Calculated properties

| Compound | Space group | Functional | E$_{form}$ [eV atom⁻¹] |
|---|---|---|---|
| ordered HgS$_{0.25}$Se$_{0.75}$ | #115 | r2SCAN | -0.24 |
| LaYPtGe | #38 | PET-MAD-S 1.6 (machine-learned potential) | -1.14 |